Q: What does PBE0 give for GeSi5 (C222) (+3% biaxial strain in the (001) plane)?
A: The computed band gap is 1.25 eV.

Q: What does DD-r2SCANH give for Sr3Ga3Ge2TaO14 (P321) (+3% (0001) biaxial strain)?
A: The computed band gap is 6.74 eV.

Q: What does DFT (PBEsol) give for Ta4Mo3 (C2/m) (-1% (001) biaxial strain)?
A: The volume is 16.4 Å³ per atom.

Q: What does PET-MAD-S 1.6 (machine-learned potential) give for Li2MgI4 (Imma)?
A: The transverse speed of sound in a polycrystal is 1.802 km/s and the elastic Debye temperature is 190.7 K.

Task: estimate the PET-OMat-S (machine-learned potential) result for A15 V3Pt (-2% (001) biaxial strain).
Answer: energy relative to the unstrained cell 14.90 meV/atom and mean in-plane stress, positive in tension -8.936 GPa

Task: estimate the HSE06 hybrid DFT result for CaCo2As2 (I4/mmm).
Answer: magnetic moment 0.38 μB per atom

Q: What does r2SCAN meta-GGA give for Ti5Co4Pt (P4/mmm)?
A: The formation energy is -0.51 eV per atom.

Q: What does DFT (PBEsol) give for Ge7Si2C (R3m) (pressure: 6 GPa)?
A: The density of states within about 0.2 eV of the Fermi level is 0.112 states/eV per atom.